First-principles data

interstitial O near the SiO<sub>2</sub>/Si<sub>0.75</sub>Ge<sub>0.25</sub>(001) interface, with the Si<sub>0.75</sub>Ge<sub>0.25</sub> strained to Si, 0.1 Å from interface 1 inside Si<sub>0.75</sub>Ge<sub>0.25</sub>, charge-dependent bonding: 2 Si at 0, 2 Si at -2 by HSE06 hybrid DFT (remark: one site in one model; its rebonding leaves an atom further out short of a bond) → net spin moment, q = -1 1 μ_B, d<sub>min</sub> of the O atom (bond to Si, q = -1) 1.606 Å, IAO charge of the O atom, charge state -1 -0.92 e, highest Hirshfeld atomic spin density, on Si, q = -1 0.50 μ_B
near-interface H interstitial at HfO<sub>2</sub> on GaN(0001), in GaN, 0.1 Å from interface 2 on its N face (000-1) facing HfO<sub>2</sub>, relaxed with 1 N bond(s) at charge +1 and 3 Hf bond(s) at charge -1 by HSE06 hybrid DFT (remark: one site in one model) → net spin moment, q = +1 0.00 μ_B, d<sub>min</sub> of the H atom (bond to N, q = +1) 1.033 Å, IAO charge of the H atom, charge state +1 0.29 e
interstitial O near SiO<sub>2</sub> on the (0001) and (000-1) faces of 4H-SiC, interface 2, 4H-SiC(000-1) (C face) against a-SiO<sub>2</sub>, site 3.9 Å into the SiO<sub>2</sub>, nearest neighbours 2 Si for charge 0 and 2 Si for charge -2 by HSE06 hybrid DFT (remark: one site in one model; its rebonding leaves an atom further out short of a bond; the defect moves or rebonds away from this site) → net spin moment, q = 0 0.00 μ_B, d<sub>min</sub> of the O atom (bond to Si, q = 0) 1.582 Å, IAO charge of the O atom, charge state 0 -0.93 e
O vacancy with added 2 H near the interface of HfO2/SiO2 on Si(001), 0.1 Å deep in a-SiO<sub>2</sub> from interface 1 (top (001) surface of Si) by HSE06 hybrid DFT (remark: one site in one model) → net spin moment, q = 0 0.00 μ_B
near-interface H interstitial at Si<sub>3</sub>N<sub>4</sub> on GaN(1-100), distance to interface 2 = 1.3 Å, in a-Si<sub>3</sub>N<sub>4</sub>, CN(N) = 1 at q = +1, CN(Si) = 1 at q = -1 by HSE06 hybrid DFT (remark: one site in one model) → net spin moment, q = -1 0.00 μ_B, d<sub>min</sub> of the H atom (bond to Si, q = -1) 1.499 Å, IAO charge of the H atom, charge state -1 -0.19 e
O-vacancy defect near the HfO<sub>2</sub>(100) (orthorhombic)/Al<sub>2</sub>O<sub>3</sub> (amorphous) interface, 0.1 Å deep in the a-Al<sub>2</sub>O<sub>3</sub> layer measured from interface 2, bonded to 2 Al and 2 Hf by HSE06 hybrid DFT (remark: one site in one model) → net spin moment, q = -2 0.00 μ_B, shortest Al–Al internuclear distance across the vacancy with defect charge q = -2 2.76 Å
O vacancy complexed with NH near the o-HfO<sub>2</sub>(100)/a-SiO<sub>2</sub> heterointerface, within orthorhombic-phase HfO<sub>2</sub> at a distance of 0.3 Å from interface 1 by HSE06 hybrid DFT (remark: one site in one model; its depth differs with its charge) → net spin moment, q = +2 0.00 μ_B